Calculated properties

TiAgAl2 (space group I-4m2, tetragonal); PBEsol; resistivity at 300 K 29.0 μΩ cm